{"compound": "wurtzite-stannite copper cadmium germanium sulfide", "system": "gold-for-cadmium substitution, x_Au = 25%", "method": "r2SCAN", "length of lattice vector a [Å]": 7.663, "lattice parameter b [Å]": 6.509, "lattice parameter c [Å]": 6.298, "average nearest-neighbor distance at the 4-coordinate dopant site [Å]": 2.498, "change in average atomic volume [%]": -0.799}
{"compound": "W2P3", "space_group": "C2/m", "system": "arsenic-for-phosphorus substitution (site 1 of 3), sublattice concentration 1/18", "method": "r2SCAN", "length of lattice vector a [Å]": 12.80, "lattice parameter b [Å]": 3.219, "lattice parameter c [Å]": 9.268, "average nearest-neighbor distance at the 4-coordinate dopant site [Å]": 2.505, "change in average atomic volume [%]": 0.815}
{"compound": "chalcopyrite zinc tin arsenide", "observed": "a = 5.851, c = 11.704 Å (chalcopyrite, 298 K)", "method": "HSE06", "length of lattice vector a [Å]": 5.891, "lattice parameter c [Å]": 11.77}
{"compound": "Al2Ti", "space_group": "P63/mmc", "system": "vanadium-for-titanium substitution, sublattice concentration 1/12", "method": "r2SCAN", "length of lattice vector a [Å]": 5.102, "lattice parameter c [Å]": 8.358, "average nearest-neighbor distance at the 16-coordinate dopant site [Å]": 3.010, "change in average atomic volume [%]": -0.685}
{"compound": "Pt3In2", "space_group": "P63/mmc", "system": "Lu substituting for In (site 1 of 3), 1 in 16", "method": "r2SCAN", "length of lattice vector a [Å]": 5.611, "lattice parameter c [Å]": 13.87, "average nearest-neighbor distance at the 6-coordinate dopant site [Å]": 2.766, "change in average atomic volume [%]": 0.252}
{"compound": "TiNb10", "space_group": "C2/m", "method": "r2SCAN", "length of lattice vector a [Å]": 13.58, "lattice parameter b [Å]": 4.664, "lattice parameter c [Å]": 7.203, "ρ_calc [g/cm3]": 8.225, "mean NN distance [Å]": 2.832, "lattice angle β of the conventional cell [°]": 120.1}
{"compound": "GaAuCr4C2", "space_group": "P-6m2", "method": "PBEsol", "length of lattice vector a [Å]": 2.845, "lattice parameter c [Å]": 12.71, "ρ_calc [g/cm3]": 9.293, "mean NN distance [Å]": 2.127, "shortest nearest-neighbor distance [Å]": 1.927}
{"compound": "Ga3InMg4Sr2", "space_group": "P-4m2", "method": "r2SCAN", "length of lattice vector a [Å]": 4.592, "lattice parameter c [Å]": 11.90}
{"compound": "Ru2CaO6", "space_group": "P-31m", "method": "r2SCAN", "length of lattice vector a [Å]": 5.211, "lattice parameter c [Å]": 4.785, "ρ_calc [g/cm3]": 4.991, "mean NN distance [Å]": 1.980, "shortest nearest-neighbor distance [Å]": 1.928}
{"compound": "Pb4MgS2Se3", "space_group": "Cm", "method": "r2SCAN", "length of lattice vector a [Å]": 7.264, "lattice parameter b [Å]": 4.193, "lattice parameter c [Å]": 17.57}
{"compound": "Sr2Ba2P2O", "space_group": "I4/mmm", "method": "HSE06", "length of lattice vector a [Å]": 4.871, "lattice parameter c [Å]": 16.75, "ρ_calc [g/cm3]": 4.410, "mean NN distance [Å]": 2.809, "average nearest-neighbor distance around Sr (CN = 2) [Å]": 2.436}
{"compound": "MoW3S4Se2Te2", "space_group": "P3m1", "system": "arsenic-for-sulfur substitution (site 4 of 4), sublattice concentration 1/16", "method": "r²SCAN+D3(BJ)", "length of lattice vector a [Å]": 3.289, "lattice parameter c [Å]": 25.88, "average nearest-neighbor distance at the 3-coordinate dopant site [Å]": 2.546, "change in average atomic volume [%]": -0.228}
{"compound": "GaCoMn2", "space_group": "F-43m", "system": "titanium-for-cobalt substitution, x_Ti = 12.5%", "method": "r2SCAN", "remark": "doubtful", "length of lattice vector a [Å]": 5.924, "average nearest-neighbor distance at the 8-coordinate dopant site [Å]": 2.662, "change in average atomic volume [%]": 1.578}
{"compound": "Pb3S2Te", "space_group": "C2/c", "method": "r2SCAN", "length of lattice vector a [Å]": 7.498, "lattice parameter b [Å]": 13.24, "lattice parameter c [Å]": 7.554, "ρ_calc [g/cm3]": 7.657, "mean NN distance [Å]": 2.974, "lattice angle β of the conventional cell [°]": 109.8}
{"compound": "GaZnCo2Ir2Ti2", "space_group": "P-4m2", "system": "hafnium-for-titanium substitution (site 2 of 2), sublattice concentration 1/8", "method": "PBEsol", "length of lattice vector a [Å]": 4.230, "lattice parameter c [Å]": 5.917, "average nearest-neighbor distance at the 8-coordinate dopant site [Å]": 2.631, "change in average atomic volume [%]": 1.280}
{"compound": "AlPd2Pt", "space_group": "I4/mcm", "system": "gallium-for-platinum substitution, sublattice concentration 1/8", "method": "r2SCAN", "length of lattice vector a [Å]": 5.440, "lattice parameter c [Å]": 7.881, "average nearest-neighbor distance at the 12-coordinate dopant site [Å]": 2.751, "change in average atomic volume [%]": 0.096}
{"compound": "Al2Ga4AsSb5", "space_group": "P1", "system": "indium-for-gallium substitution (next to 4 Sb), sublattice concentration 1/12", "method": "r2SCAN", "length of lattice vector a [Å]": 6.088, "lattice parameter b [Å]": 7.456, "lattice parameter c [Å]": 8.611, "average nearest-neighbor distance at the 4-coordinate dopant site [Å]": 2.786, "change in average atomic volume [%]": 1.120}
{"compound": "SnPdSe4", "space_group": "C2/m", "method": "HSE06+D3", "length of lattice vector a [Å]": 11.64, "lattice parameter b [Å]": 3.765, "lattice parameter c [Å]": 6.440, "ρ_calc [g/cm3]": 6.475, "mean NN distance [Å]": 2.537, "lattice angle β of the conventional cell [°]": 100.5}
{"compound": "gold", "space_group": "Im-3m", "system": "substitutional nickel, x_Ni = 6.25%", "method": "r2SCAN", "length of lattice vector a [Å]": 3.251, "average nearest-neighbor distance at the 8-coordinate dopant site [Å]": 2.729, "change in average atomic volume [%]": -2.155}
{"compound": "C14 TaCo2", "space_group": "P63/mmc", "system": "Mn substituting for Co (site 1 of 2), 1 in 24", "method": "r2SCAN", "length of lattice vector a [Å]": 4.803, "lattice parameter c [Å]": 7.734, "average nearest-neighbor distance at the 6-coordinate dopant site [Å]": 2.414, "change in average atomic volume [%]": 0.366}
{"compound": "W2NbTaSe8", "space_group": "P3m1", "method": "r²SCAN+rVV10", "length of lattice vector a [Å]": 3.378, "lattice parameter c [Å]": 26.05}
{"compound": "NiAs-type SnIr", "system": "cobalt-for-tin substitution, x_Co = 5.56%", "method": "r2SCAN", "length of lattice vector a [Å]": 3.968, "lattice parameter c [Å]": 5.631, "average nearest-neighbor distance at the 6-coordinate dopant site [Å]": 2.564, "change in average atomic volume [%]": -1.107}
{"compound": "SbGaS2Te", "space_group": "Cc", "method": "PBEsol", "length of lattice vector a [Å]": 10.12, "lattice parameter b [Å]": 9.243, "lattice parameter c [Å]": 7.187}
{"compound": "AlGa6Mg", "space_group": "P4/mmm", "method": "r2SCAN", "length of lattice vector a [Å]": 4.177, "lattice parameter c [Å]": 8.013}
{"compound": "FeMgC2O6", "space_group": "R-3", "method": "r2SCAN", "length of lattice vector a [Å]": 4.665, "lattice parameter c [Å]": 15.03}
{"compound": "NbRh", "system": "(101) film, about 11 Å thick", "method": "PBEsol", "length of lattice vector a [Å]": 2.832, "lattice parameter b [Å]": 4.758, "mean NN distance [Å]": 2.648, "thickness between the outermost atoms [Å]": 9.241}
{"compound": "α-NiMoO4", "space_group": "C2/m", "system": "Ru substituting for Ni (site 1 of 2), 1 in 4", "method": "HSE06", "length of lattice vector a [Å]": 9.589, "lattice parameter b [Å]": 8.774, "lattice parameter c [Å]": 7.705, "average nearest-neighbor distance at the 6-coordinate dopant site [Å]": 2.048, "change in average atomic volume [%]": 0.300}
{"compound": "HfSn3S5Se3", "space_group": "Cm", "system": "Te substituting for Se (site 2 of 3), 1 in 6", "method": "r2SCAN", "length of lattice vector a [Å]": 12.85, "lattice parameter b [Å]": 7.693, "lattice parameter c [Å]": 7.458, "average nearest-neighbor distance at the 3-coordinate dopant site [Å]": 2.867, "change in average atomic volume [%]": 1.759}
{"compound": "SrSiO3", "space_group": "Pm-3m", "system": "Er substituting for Sr, 25% Er", "method": "PBEsol", "length of lattice vector a [Å]": 3.658, "average nearest-neighbor distance at the 12-coordinate dopant site [Å]": 2.561, "change in average atomic volume [%]": 0.534}
{"compound": "MgZnSiO4", "space_group": "C2/m", "method": "r2SCAN", "length of lattice vector a [Å]": 10.32, "lattice parameter b [Å]": 5.947, "lattice parameter c [Å]": 4.820}
{"compound": "SnCu3", "space_group": "P63/mmc", "system": "scandium-for-tin substitution, sublattice concentration 1/6", "method": "r2SCAN", "length of lattice vector a [Å]": 5.513, "lattice parameter c [Å]": 4.268, "average nearest-neighbor distance at the 12-coordinate dopant site [Å]": 2.762, "change in average atomic volume [%]": 0.027}
{"compound": "CdZnSeTe", "space_group": "Cc", "system": "In substituting for Zn, 1 in 8", "method": "r2SCAN", "length of lattice vector a [Å]": 8.743, "lattice parameter b [Å]": 8.722, "lattice parameter c [Å]": 7.524, "average nearest-neighbor distance at the 4-coordinate dopant site [Å]": 2.811, "change in average atomic volume [%]": 2.536}